PBE+D3(BJ) predicts that a 2D sheet of SnZnTe2 (space group R3m, no. 160) (1-layer) (remark: doubtful) has an E_vac − E_CBM of 4.59 eV.
r2SCAN gives the (110) surface of roquesite (CuInS2) (7.8 Å thick film) an E_vac − E_CBM of 4.23 eV. As measured, CuInS2 (chalcopyrite, I-42d) has an electron affinity of 4.04 eV.